According to HSE06, ordered SnS0.5Se0.5(1 0 0) in Pmn2_1 (d_slab = 8.2 Å) has an electron affinity of 4.0 eV.